DFT results

When bismuth as a solute on the (100) face of cubic Cu (Fm-3m) (non-reconstructed (9 -1 1) slab, steps ∥ [011], 11.4 Å terraces, 7.6 Å of step per Bi atom, E = 0 for Bi occupying a first-layer Cu lattice site at the terrace center) is calculated with RPBE on rescaled PBEsol geometries (remark: not checked against measurements; the guest largely left this site as it relaxed), the substitutional site energy at a surface-layer Cu position at the step bottom is 0.66 eV.

When Ga substituting for Ag at the (111) coherent twin boundary in cubic Ag (Fm-3m) (relative to the bulk site) is calculated with PBEsol on rescaled r2SCAN geometries (VASP) (remark: not checked against measurements), the E_site at d = 0.0 Å from the fault center (hexagonal layer) is -0.026 eV and the site energy ΔE in a cubic (ABC) stacking environment, 2.4 Å from the central plane of the planar defect is -0.008 eV.

When silver as a solute on the (111) face of cubic Rh (Fm-3m) (referenced to silver replacing a surface-layer rhodium atom in the middle of the terrace, one solute per 8.0 Å of step, on unreconstructed vicinal (332) with terraces of width 12.3 Å and close-packed B steps exposing triangular microfacets) is calculated with GGA-PBEsol (remark: not checked against measurements), the site energy for substitution of a step-edge Rh atom is -0.38 eV, the substitutional site energy at a surface-layer Rh position at the step bottom is 0.76 eV, the relative energy of the step-bound adatom configuration (additional Rh atom taken at the bulk energy per atom) is -0.31 eV and the site energy of the solute adsorbed on the terrace, with a bulk reservoir for the extra rhodium atom is 0.27 eV.

We ran GGA-PBEsol on indium as a solute on the (110) face of cubic W (Im-3m) (non-reconstructed (5 4 -1) slab, steps ∥ [1-11], 11.6 Å terraces, 8.2 Å of step per In atom, E = 0 for In occupying a first-layer W lattice site at the terrace center) (remark: not checked against measurements) and found that its site energy for substitution of a step-edge W atom is -0.25 eV, its substitutional site energy at a surface-layer W position at the step bottom is 1.46 eV, its relative energy of the step-bound adatom configuration (additional W atom taken at the bulk energy per atom) is -0.36 eV and its site energy of the solute adsorbed on the terrace, with a bulk reservoir for the extra tungsten atom is 0.40 eV.